Calculated properties

Crystal	Space group	System	Method	Result	measured
CrP2N5	P4/nmm	-	r2SCAN+rVV10	density 3.33 g/cm³; energy above competing phases 203 meV/atom; cohesive energy 4.70 eV/atom	-
Fe3MoO6	Pna21	-	r2SCAN+U	density 5.34 g/cm³; energy above competing phases 46 meV/atom	-
NbSeF₂	Cmmm, #65	-	DFT (r2SCAN)	density 5.63 g/cm³; energy above competing phases 36 meV/atom; cohesive energy 5.06 eV/atom	-
AuNbSbTe4	R3m	-	r2SCAN+rVV10	density 7.82 g/cm³; energy above competing phases 109 meV/atom; cohesive energy 3.54 eV/atom; states at Fermi level 0.58 per eV per atom	-
BaNi₂SiO₆	P2/c, #13	-	r2SCAN+U	density 4.99 g/cm³; energy above competing phases 46 meV/atom; states at Fermi level 0.04 per eV per atom	-
BaMnCrO₆	P1̄, #2	-	r2SCAN+U	density 4.36 g/cm³; energy above competing phases 59 meV/atom	-
ScAs₃Se₆	P1̄, #2	-	r2SCAN+rVV10	density 5.04 g/cm³; energy above competing phases 15 meV/atom; cohesive energy 3.54 eV/atom	-
SnS₂	I4̄2d, #122	NSP calculation	r2SCAN+rVV10	density 3.75 g/cm³; cohesive energy 3.62 eV/atom	SnS2 (P-3m1): cohesive energy 3.49 eV per atom (heats of formation); SnS2 (hexagonal, P-3m1): density 4.5 g/cm³
SrPtSe2	Cmcm	-	DFT (r2SCAN)	density 6.93 g/cm³; energy above competing phases 158 meV/atom; cohesive energy 4.36 eV/atom	-
Fe₂TiO₅	Cc, #9	-	r2SCAN+U	density 4.80 g/cm³; energy above competing phases 61 meV/atom	Fe2TiO5 (pseudobrookite, Cmcm): density 4.406 g/cm³ (X-ray)
CaB2O4	Pbcn	-	DFT (r2SCAN)	density 2.71 g/cm³; energy above competing phases 22 meV/atom; cohesive energy 6.60 eV/atom	density 2.7 g/cm³ (orthorhombic)
Nb₃Mn₂Ge	I4₁/amd, #141	-	DFT (r2SCAN)	density 8.14 g/cm³; energy above competing phases 144 meV/atom; cohesive energy 5.07 eV/atom; states at Fermi level 0.72 per eV per atom	-
TiAg5Hg	P4/nmm	-	DFT (r2SCAN)	density 10.54 g/cm³; energy above competing phases 21 meV/atom; cohesive energy 2.80 eV/atom; states at Fermi level 0.38 per eV per atom	-
NiTi₂Te₅	P6₃/mmc, #194	-	r2SCAN+rVV10	density 6.69 g/cm³; energy above competing phases 141 meV/atom; cohesive energy 3.95 eV/atom; states at Fermi level 0.61 per eV per atom	-
AlV₁₄N₁₅	R3̄m, #166	-	DFT (r2SCAN)	density 6.21 g/cm³; energy above competing phases 24 meV/atom; cohesive energy 6.04 eV/atom; states at Fermi level 0.09 per eV per atom	-
Mg3Zn2O5	C2/m	-	DFT (r2SCAN)	density 4.46 g/cm³; energy above competing phases 58 meV/atom; cohesive energy 4.61 eV/atom	-
Cu3NiO5	P-1	-	r2SCAN+U	density 6.26 g/cm³; energy above competing phases 95 meV/atom	-
TaV₂In	P4/mmm, #123	-	DFT (r2SCAN)	density 9.76 g/cm³; energy above competing phases 63 meV/atom; cohesive energy 4.98 eV/atom; states at Fermi level 0.31 per eV per atom	-
MgCo₂P₂	I4/mmm, #139	-	r2SCAN+rVV10	density 5.38 g/cm³; energy above competing phases 28 meV/atom; cohesive energy 4.36 eV/atom; states at Fermi level 0.33 per eV per atom	-
MgMn₄Ge₃	Amm2, #38	-	DFT (r2SCAN)	density 5.64 g/cm³; energy above competing phases 49 meV/atom; cohesive energy 3.46 eV/atom; states at Fermi level 0.30 per eV per atom	-
Zn₃InSi	I4mm, #107	-	DFT (r2SCAN)	density 6.38 g/cm³; energy above competing phases 126 meV/atom; cohesive energy 2.17 eV/atom; states at Fermi level 0.27 per eV per atom	-
SrInRhO₄	P2₁/m, #11	-	DFT (r2SCAN)	density 6.11 g/cm³; cohesive energy 4.90 eV/atom	-
LaSnTaO₆	P2₁/m, #11	-	r2SCAN+rVV10	density 7.49 g/cm³; energy above competing phases 16 meV/atom; cohesive energy 6.70 eV/atom	-
Sc4FeRh3	Im-3m	-	DFT (r2SCAN)	density 6.82 g/cm³; energy above competing phases 80 meV/atom; cohesive energy 5.40 eV/atom; states at Fermi level 0.41 per eV per atom	-